formula	symmetry	method	result	measured
TaMnFeGa intermetallic	F-43m	DFT (r2SCAN)	computed E_g (with SOC) 0.00 eV	-
HfZr3N (hafnium zirconium nitride)	Pm-3m	DFT (r2SCAN)	Fermi-level density of states g(E_F) in the presence of SOC 0.87 per eV per atom; atomization energy per atom with SOC 6.30 eV/atom	-
RbNaY2Cl8 (rubidium sodium yttrium chloride)	P2/m	r2SCAN+rVV10	m_e* 1.90 mₑ	-
ordered Cd0.75Zn0.25F2	Pm-3m	DFT (r2SCAN)	formation energy -2.5 eV/atom	-
Nb6Al7 intermetallic	R-3m	DFT (r2SCAN)	computed electronic band gap 0.0 eV	-
YAg3F7 (yttrium silver fluoride)	Cm	DFT (r2SCAN)	Y–F nearest-neighbor distance 2.18 angstrom; Ag–F nearest-neighbor distance 2.23 angstrom	-
rock-salt SrO	-	DFT (r2SCAN)	bulk modulus 94 GPa	bulk modulus = 91.2 GPa (adiabatic)
Zr2Ta4Zn3C3 (zirconium tantalum zinc carbide)	C2/c	DFT (r2SCAN)	volume 15 A^3/atom	-